Simulation summary

Calculations on ZrTiSi2O8 (space group I-4) with HSEsol (remark: doubtful: it includes the strain energy of another functional's geometry) yield an energy relative to the composition-weighted average of ZrSiO4 and TiSiO4 in their I41/a forms of 20.11 meV atom⁻¹.